Within LAK on r²SCAN geometries, an In atom (bonded to 5 O; to 4 O without the defect; 3.01 Å from the defect) at interstitial H (charge -1; as a hydroxyl; nearest metals Zn at 2.3 Å, Zn at 2.4 Å, Ga at 3.0 Å, In at 3.0 Å and Zn at 3.0 Å) in low-density amorphous structure of InGaZnO4 at 5.53 grams per cubic centimetre (remark: such values missed their lab check, which had only other elements; a learned potential made the glass; metals trap two of the electrons, and in HSE06 such forms are almost never as stable as charge +1; includes a lasting rearrangement of the glass) is found to have a ¹¹⁵In C_Q of 200 MHz.